DFT results

compound	system	functional	remark	result
aqueous cleavage of the Si-O bond of Si(SiH3)3-OH (a cluster model of silicon) by F⁻	plus 3 explicit H2O, etchant conc. 1 M, proceeding associatively	PBE0-D3(BJ)/SMD//B3LYP-D4	this method missed its lab check	effective activation Gibbs energy at 25 °C (maximum rise above the lowest preceding minimum, reactants included) 82.3 kJ/mol; log10 of the Eyring rate constant per bond (s⁻¹) at 25 °C and 1 M etchant -1.6
wet-etch reaction in which NH₃ in water breaks the Si-Si bond of silicon modeled as a SiH(SiH₃)₂-SiH₃ cluster	explicit solvation by 3 extra waters, 1 molar etchant, direct channel, not via an adduct	DLPNO-CCSD(T)/CBS//B3LYP-D4 plus ωB97M-V/SMD solvation	this method missed its lab check	effective activation Gibbs energy at 25 °C (maximum rise above the lowest preceding minimum, reactants included) 158.2 kJ/mol; log10 of the Eyring rate constant per bond (s⁻¹) at 25 °C and 1 M etchant -14.9
aqueous cleavage of the Si-O bond of Si(OSi(OH)3)2F-OSi(OH)3 (a cluster model of SiO2) by water	neat H₂O, 3 added explicit H₂O, associative route other than the lowest-lying one located	r2SCAN-D4/SMD//B3LYP-D4	this method missed its lab check	effective activation Gibbs energy at 25 °C (maximum rise above the lowest preceding minimum, reactants included) 69.1 kJ/mol
the aqueous cleavage of the Si-C bond of Si(CH2SiH3)(OH)2-CH2SiH3 (a cluster model of SiC or SiCO) by OH⁻	3 further explicit waters, etchant at 1 mol/L, associative path	r2SCAN-D4/SMD//B3LYP-D4	this method missed its lab check	effective activation Gibbs energy at 25 °C (maximum rise above the lowest preceding minimum, reactants included) 114.4 kJ/mol; log10 of the Eyring rate constant per bond (s⁻¹) at 25 °C and 1 M etchant -7.3
Si(SiH₃)(OH)₂-SiH₃ + CH3CO3H reaction (aqueous Si-Si oxidation, cluster model of Si)	alternative path (not the lowest found) via multi-step oxidation, 3 extra explicit waters, 1 M etchant	DLPNO-CCSD(T)/CBS//B3LYP-D4 plus ωB97M-V/SMD solvation	this method missed its lab check; rough, as a constrained structure stands in for a saddle	effective activation Gibbs energy at 25 °C (maximum rise above the lowest preceding minimum, reactants included) 92.9 kJ/mol
the aqueous cleavage of the Ge-Ge bond of GeH2(GeH3)-GeH3 (a cluster model of germanium) by H2F3⁻	3 further explicit waters, etchant at 1 mol/L, direct path with no adduct	LC-ωPBE-D3(BJ)/SMD//B3LYP-D4	this method missed its lab check; ωB97M-V's barriers for Ge and SiGe are far above those from measured etch rates	effective activation Gibbs energy at 25 °C (maximum rise above the lowest preceding minimum, reactants included) 162.9 kJ/mol; log10 of the Eyring rate constant per bond (s⁻¹) at 25 °C and 1 M etchant -15.7
Hf–O bond cleavage in Hf(OH)₃-OHf(OH)₃ (a cluster model of HfO₂) by H₂SO₄ in aqueous solution	3 more waters included explicitly, 1 mol dm⁻³ etchant with its components already associated, metal first takes up the new ligand	PBE0-D3(BJ)/SMD//B3LYP-D4	this method missed its lab check; the metal has fewer neighbors than in many solids, so may react far more easily than its film; the metal may hold too few waters; ωB97M-V's barriers on metals are below measured ones; forms with a further bridge, which can be much lower, were left out	effective activation Gibbs energy at 25 °C (maximum rise above the lowest preceding minimum, reactants included) 51.1 kJ/mol; log10 of the pseudo-first-order Eyring rate constant per bond in s⁻¹ at 25 °C and 1 mol/L preassociated etchant 3.8
aqueous etch step in which H2O cleaves the Ge-Ge bond of GeH(SiH₃)₂-GeH₃ (cluster model of SiGe)	extra explicit H2O: 3, medium: pure water, mechanism: direct with no adduct, not the lowest path found	ωB97M-V/SMD//B3LYP-D4	this method missed its lab check; a structure keeps a stray imaginary mode; ωB97M-V's barriers for Ge and SiGe are far above those from measured etch rates	effective activation Gibbs energy at 25 °C (maximum rise above the lowest preceding minimum, reactants included) 189.8 kJ/mol
attack of HF₂⁻ on Si(OH)₃-CH₂SiH₃ (a cluster representing SiC or SiCO) with Si–C cleavage in water	plus 2 explicit H2O, etchant conc. 1 M, proceeding associatively	PBE0-D3(BJ)/SMD//B3LYP-D4	this method missed its lab check	effective activation Gibbs energy at 25 °C (maximum rise above the lowest preceding minimum, reactants included) 145.5 kJ/mol; log10 of the Eyring rate constant per bond (s⁻¹) at 25 °C and 1 M etchant -12.7
Si–O bond cleavage in Si(OH)₂F-OSiH₃ (a cluster model of SiO₂) by NH₂O⁻ in aqueous solution	plus 3 explicit H2O, etchant conc. 1 M, proceeding associatively	ωB97M-V/C-PCM//B3LYP-D4	this method missed its lab check	effective activation Gibbs energy at 25 °C (maximum rise above the lowest preceding minimum, reactants included) 62.9 kJ/mol; log10 of the Eyring rate constant per bond (s⁻¹) at 25 °C and 1 M etchant 1.8
reaction of OH⁻ with the SiGe oxide model cluster SiF₃-OGe(OH)₃ in water that breaks the Si–O bond	with 3 extra explicit water molecules and 1 M etchant, via an associative route other than the lowest route identified	r2SCAN-D4/SMD//B3LYP-D4	this method missed its lab check	effective activation Gibbs energy at 25 °C (maximum rise above the lowest preceding minimum, reactants included) 72.3 kJ/mol
aqueous cleavage of the Si-Si bond of Si(SiH3)(CH3)(OH)-SiH3 (a cluster model of silicon with carbon) by water	extra explicit H2O: 3, medium: pure water, mechanism: direct with no adduct, not the lowest path found	r2SCAN-D4/SMD//B3LYP-D4	this method missed its lab check	effective activation Gibbs energy at 25 °C (maximum rise above the lowest preceding minimum, reactants included) 107.3 kJ/mol
Si nitride Si-N bond cleavage by HF + H₃O⁺ (Si(NHSiH₃)(NH₂)₂-NH₂ cluster, water as solvent)	reactants plus 3 explicit H2O, preformed etchant complex conc. 1 M, associative mechanism	r2SCAN-D4/SMD//B3LYP-D4	this method missed its lab check; ωB97M-V's Si-N barriers are far below those from measured etch rates	effective activation Gibbs energy at 25 °C (maximum rise above the lowest preceding minimum, reactants included) 33.4 kJ/mol; log10 of the pseudo-first-order Eyring rate constant per bond in s⁻¹ at 25 °C and 1 mol/L preassociated etchant 6.9
Ga–P bond cleavage in Ga(OH)₂(H₂O)-PH₂ (a cluster model of GaP) by OH⁻ in aqueous solution	no further explicit waters, etchant at 1 mol/L, hydrolysis	ωB97M-V/C-PCM//B3LYP-D4	this method missed its lab check; the metal has fewer neighbors than in many solids, so may react far more easily than its film; the metal may hold too few waters; with so few waters the separated reactants lie too high, so the etchant seems too reactive; ωB97M-V's barriers on metals are below measured ones	effective activation Gibbs energy at 25 °C (maximum rise above the lowest preceding minimum, reactants included) 98.3 kJ/mol; log10 of the Eyring rate constant per bond (s⁻¹) at 25 °C and 1 M etchant -4.4
Si–Si cleavage in SiH₃-SiH₃ (Si cluster model, etching species: H₃PO₄, solvent: water)	explicit solvation by 3 extra waters, 1 molar etchant, direct channel, not via an adduct	ωB97M-V/SMD//B3LYP-D4	this method missed its lab check	effective activation Gibbs energy at 25 °C (maximum rise above the lowest preceding minimum, reactants included) 132.4 kJ/mol; log10 of the Eyring rate constant per bond (s⁻¹) at 25 °C and 1 M etchant -10.4; log10 of the dilute-limit bimolecular TST rate constant per bond in M⁻¹ s⁻¹ at 25 °C -10.4
breaking of the silicon-silicon bond in SiH₂(OH)-SiH₂OH (a molecular model of silicon) by the F⁻ ion in water	with 3 extra explicit water molecules and 1 M etchant, via an associative route other than the lowest route identified	PBE0-D3(BJ)/SMD//B3LYP-D4	this method missed its lab check	effective activation Gibbs energy at 25 °C (maximum rise above the lowest preceding minimum, reactants included) 74.4 kJ/mol